First-principles data

NbMo2WSe8 (Pmm2, No. 25) (+0.75% biaxial strain in the (010) plane) was studied in r2SCAN+D3(BJ), where its longest Mo–neighbour distance in the first coordination sphere equals 2.546 Å and its out-of-plane strain normal to (010) equals -0.339 %. Within MACE-MPA-0 (machine-learned potential), Cu4ICl3 (P-43m, No. 215) (remark: without LO-TO splitting) is found to have a highest-frequency Γ mode without LO–TO splitting of 194 cm⁻¹. Within vdW-DF-C09, MnBiTe3 (C2/m) is found to have a maximum local spin moment of 2.972 μ_B. WSSe (P3m1, No. 156) (on the lattice of GeSSe) was studied in r2SCAN+rVV10, where its density of electronic states g(E) within roughly 0.2 eV on either side of the Fermi level equals 0.387 states/eV per atom and its avg. Fermi velocity v_F equals 3.059 10⁵ m/s. Zn2SSe (P-4m2, No. 115) (+1.5% biaxial strain in the (001) plane) was studied in GLLB-SC, where its directional harmonic mean hole mass ⟨1/m_h*⟩⁻¹ equals 0.332 m0. Within HSE06@PBE, PbSiPSb (R3m, No. 160) is found to have a computed energy band gap of 0.9 eV. Within DFT (PBEsol), Sn2SSe (R-3m, No. 166) is found to have a formation energy per atom of -0.5 eV/atom. As measured, CaTiO3 (orthorhombic, Pnma) has a band gap of 3.6 eV. Within DFT (r2SCAN), cubic CaTiO3 (Pm-3m, No. 221) is found to have a computed energy band gap of 2.3 eV. 1T-PtSe2 (P-3m1, No. 164) (+2% biaxial strain in the (0001) plane) was studied in PBE+D3(BJ), where its lowest ω_opt(Γ) (< 0 if imaginary) equals 153.6 cm⁻¹. Within DFT (PBE), a sheet of RuFeBr6 (-1.6% biaxial strain in its plane) is found to have a density of electronic states g(E) within roughly 0.2 eV on either side of the Fermi level of 1.171 states/eV per atom, a near-E_F spin polarization of 0.12 % and a maximum local spin moment of 3.503 μ_B. Within WC, antiperovskite Sr3PbO is found to have an incompressibility of 47 GPa. Within WC, ZrTe2 (P-3m1, No. 164) (on the lattice of RhTe2) is found to have a density of electronic states g(E) within roughly 0.2 eV on either side of the Fermi level of 0.423 states/eV per atom and an avg. Fermi velocity v_F of 4.658 10⁵ m/s.